First-principles data

Crystal, Space group, System, Method, Remark, Result
monoclinic MnLi2O3, -, under an applied pressure of 9 GPa, DFT-LDA, -, maximum distance from Mn to its first-shell neighbors 1.869 Å; volumetric strain -5.832 %
orthorhombic Ni9Fe2Mn, Cmmm, under biaxial strain of +1.6% in the (001) plane, GGA-PBEsol, -, maximum distance from Mn to its first-shell neighbors 2.533 Å; out-of-plane strain ε⊥ for the (001) orientation -1.847 %
MnOF, Pnma, -1.5% biaxial strain in the (100) plane, rev-vdW-DF2, -, maximum distance from Mn to its first-shell neighbors 2.078 Å; out-of-plane strain ε⊥ for the (100) orientation 1.595 %
monoclinic Ni2FeMn, C2/m, +2% uniaxial deformation along [100], GGA-PBE, not the ground state, maximum distance from Mn to its first-shell neighbors 2.576 Å; mean transverse normal strain -0.334 %
MnFe7, Cmmm, -0.5% biaxial strain in the (010) plane, GGA-PBEsol, -, maximum distance from Mn to its first-shell neighbors 2.409 Å; out-of-plane strain ε⊥ for the (010) orientation 0.397 %
thortveitite-type manganese pyrovanadate, -, "biaxially strained by +3% in the (100) plane, cell otherwise fixed", r²SCAN, doubtful, maximum distance from Mn to its first-shell neighbors 2.231 Å
hexagonal manganese telluride, P63/mmc, sheared by +2.25% between the [0001] and [1-100] axes, GGA-PBEsol, doubtful, maximum distance from Mn to its first-shell neighbors 3.120 Å
orthorhombic Cu7MnSb4, Amm2, +2% uniaxial deformation along [001], GGA-PBE, -, maximum distance from Mn to its first-shell neighbors 2.862 Å; mean transverse normal strain -0.738 %
MnFeCoNi, P2/m, -1.5% biaxial strain in the (001) plane, GGA-PBE, -, maximum distance from Mn to its first-shell neighbors 2.502 Å; out-of-plane strain ε⊥ for the (001) orientation 0.349 %
triclinic AlMnO3, P-1, under biaxial strain of -2.4% in the (001) plane, GGA-PBE, -, maximum distance from Mn to its first-shell neighbors 2.148 Å; out-of-plane strain ε⊥ for the (001) orientation 1.728 %
monoclinic Mn3Nb3Li4Te2O16, Cm, +2.4% uniaxial deformation along [010], r²SCAN, not the ground state, maximum distance from Mn to its first-shell neighbors 2.267 Å; mean transverse normal strain -0.698 %
Mn2FeCo, Pmm2, -1% uniaxial strain along [001], GGA-PBE, doubtful, maximum distance from Mn to its first-shell neighbors 2.498 Å; mean transverse normal strain 0.245 %
orthorhombic Ga2Fe3Mn3, Amm2, -, GGA-PBEsol, -, maximum distance from Mn to its first-shell neighbors 2.663 Å
PrMnCo, Ima2, -1.2% biaxial strain in the (001) plane, GGA-PBE, -, maximum distance from Mn to its first-shell neighbors 2.576 Å; out-of-plane strain ε⊥ for the (001) orientation 1.452 %
MnFe2Ni3, P2/m, -2.25% biaxial strain in the (001) plane, GGA-PBEsol, -, maximum distance from Mn to its first-shell neighbors 2.481 Å; out-of-plane strain ε⊥ for the (001) orientation 0.766 %
orthorhombic NiPtFeMn, Pmm2, under biaxial strain of -1.5% in the (001) plane, GGA-PBE, -, maximum distance from Mn to its first-shell neighbors 2.864 Å; out-of-plane strain ε⊥ for the (001) orientation 1.467 %
orthorhombic Ni5Pt4Fe2Mn, Pmmm, +2% uniaxial deformation along [100], GGA-PBEsol, -, maximum distance from Mn to its first-shell neighbors 2.614 Å; mean transverse normal strain -0.690 %